* CoS$_{6}$Sr$_{2}$W (No. 225): rVV10 near-Fermi-level density of states (DOS, window half-width ≈ 0.2 eV) 0.410 states/eV per atom, near-E$_{F}$ spin polarization 4.34 %, largest single-site spin moment (m$_{max}$) 1.082 μB
* ordered Ta$_{0.5}$Nb$_{0.5}$C (No. 51): GGA-PBE ΔE$_{f}$ -0.47 eV per atom
* NbVWS8 (Cm): DFT-LDA volume per atom 24.9 Å3/atom
* PdSi$_{4}$TiZr$_{2}$ (No. 6), uniaxial strain ∥ [001]: +3%: AM05 calculated E$_{g}$ 0.00 eV